Simulation summary

| compound | symmetry | functional | result |
|---|---|---|---|
| monoclinic NbO8TiV2 | C2/m, no. 12 | r2SCAN | net magnetization 0.2 Bohr magnetons per atom |
| tetragonal C3Si | P-4m2, no. 115 | PBEsol | εs 9 |